First-principles data

r2SCAN+U gives orthorhombic Mn$_2$CsF$_6$ (space group Pnma) a formation energy per atom of -2.97 eV atom⁻¹.

PBE predicts that orthorhombic Mn$_3$LaSi$_2$ (space group Imma) has a formation energy per atom of -0.36 eV atom⁻¹.

r2SCANh gives monoclinic RhIn$_2$Na$_3$S$_6$ (space group C2/m) a formation energy per atom of -1.08 eV atom⁻¹.

r2SCAN+rVV10 gives orthorhombic NaC$_4$ (space group Cmcm) (no spin) a formation energy per atom of 0.07 eV atom⁻¹.

r2SCAN+U predicts that tetragonal CoLi$_6$OF$_6$ (space group I4/mmm) has a formation energy per atom of -2.88 eV atom⁻¹.

r2SCAN predicts that orthorhombic Pt$_2$B (space group Cmc2$_1$) (no spin) has a formation energy per atom of -0.24 eV atom⁻¹.

HSE06 gives hexagonal BiCaTlF$_6$ (space group P$\bar{6}$) a formation energy per atom of -2.81 eV atom⁻¹.

r2SCAN predicts that monoclinic V$_3$LiO$_6$ (space group Cm) has a formation energy per atom of -2.63 eV atom⁻¹.

PBE predicts that tetragonal Ru$_4$YB$_4$ (space group P4$_2$/n) has a formation energy per atom of -0.47 eV atom⁻¹.

r2SCAN predicts that triclinic MnCs$_4$S$_5$ (space group P$\bar{1}$) has a formation energy per atom of -1.12 eV atom⁻¹.

PBE predicts that tetragonal SnMgK$_2$Se$_4$ (space group I$\bar{4}$2m) has a formation energy per atom of -0.99 eV atom⁻¹.

r2SCAN gives tetragonal YCaLiF$_6$ (space group I4$_1$/a) a formation energy per atom of -4.09 eV atom⁻¹.

r2SCAN gives rhombohedral AlYLi$_6$O$_6$ (space group R3) a formation energy per atom of -2.47 eV atom⁻¹.

In the lab, Co0.75Se (alloy, γ) shows a formation enthalpy of -71.4 kJ/mol (873 K result recalculated to 298 K with estimated heat capacity, isopiestic vapour pressure). PBE gives Cr3S4-type tricobalt tetraselenide a formation energy per atom of -0.26 eV atom⁻¹.

r2SCAN gives rhombohedral NaSiH$_3$ (sodium silanide) (space group R3m) a formation energy per atom of -0.05 eV atom⁻¹.

r2SCAN gives monoclinic Fe$_2$Na$_3$O$_4$ (space group C2/c) a formation energy per atom of -1.62 eV atom⁻¹.

r2SCAN+U gives monoclinic CoMgY$_2$O$_6$ (space group P2$_1$/c) a formation energy per atom of -2.90 eV atom⁻¹.

r2SCAN gives trigonal KBe$_2$(BO$_3$)F$_2$ (KBBF) (space group P321) a formation energy per atom of -3.03 eV atom⁻¹.

r2SCAN predicts that Br-sodalite Al$_3$Na$_4$Si$_3$O$_{12}$Br has a formation energy per atom of -2.90 eV atom⁻¹.

r2SCAN gives hexagonal Ir$_9$La$_3$Ge$_4$Si$_2$ (space group P$\bar{6}$2m) a formation energy per atom of -0.82 eV atom⁻¹.

Measurements on Na3VO4 (phase not stated) find a formation enthalpy of -420 kcal/mol, or -2.28 eV/atom (298 K). PBE gives Na3VO4 (space group P-43n) a formation energy per atom of -2.11 eV atom⁻¹.

r2SCAN+D4 gives MoSBr (space group F-43m) a formation energy per atom of -0.94 eV atom⁻¹.

r2SCAN gives orthorhombic NiYGe$_2$ (space group Immm) a formation energy per atom of -0.73 eV atom⁻¹.

Experimentally, FeTe2 (Pnnm) has a formation enthalpy of -17.3 kcal/mol (ε, 298 K). r2SCAN predicts that marcasite iron ditelluride (space group Pnnm) has a formation energy per atom of -0.07 eV atom⁻¹.